Simulation summary

Calculations on TiNbSi4 (Pmma) (-3% biaxial strain in the (001) plane) with PET-OMat-S (machine-learned potential) yield an energy relative to the unstrained cell of 28.29 meV/atom and a mean in-plane stress, positive in tension of -10.57 GPa.
With DFT (PBEsol), we obtain for Zr3Cu4Ge2 (P-62m) a formation energy of -0.54 eV/atom.
With DFT (PBE), we obtain for a sheet of SnGeO4 an ionization potential of 8.40 eV.
With DFT-LDA, we obtain for Mn2ZrTiO6 (R3) (+1.5% biaxial strain in the (0001) plane) a largest spin moment on one atom of 4.226 μB, an energy relative to the unstrained cell of 4.820 meV/atom and a mean in-plane stress, positive in tension of 5.008 GPa.